Compound, Symmetry, Method, Shear modulus (Hill average) [GPa], Young's modulus (Hill average) [GPa], Elastic constant C11 [GPa], Elastic constant C12 [GPa], Elastic constant C13 [GPa], Elastic constant C33 [GPa]
Fe4Ni, R-3m, SevenNet-0 (machine-learned potential), 65.09, 171.5, 275.8, 108.9, 68.85, 364.7